DFT results

Calculations on the etch step (*O)2Si(OH)2 + H2O(g) → (*O)Si(OH)3 + *OH (H2O breaking the Si-O back bond, with a neighbouring group of the surface as the proton's relay) on hydroxylated α-quartz SiO<sub>2</sub>(0001) (9.7 geminal silanols/nm²) (1.44 nm² cell) with r2SCAN+rVV10 yield a product Si-O bond length (new bond) of 1.65 Å, a length of the new O-H bond in the product (shorter of two) of 0.97 Å and a length of the new O-H bond in the product (longer of two) of 0.98 Å.
Calculations on the etch step (*Si)2(*SiH)Si(OH) + H2O(g) + H2O(g) → (*Si)2Si(OH)2 + *SiH2 + H2O(g) (H2O breaking the Si-Si dimer bond, with a second H2O as the proton's relay) on Si(100)-(2×1):H,OH in which every dimer carries one OH and one H and every OH sits on the same side of the row (1.18 nm² cell) with r2SCAN+rVV10 yield a Si-O distance of the newly formed bond in the product of 1.65 Å and a Si-H distance of the newly formed bond in the product of 1.48 Å.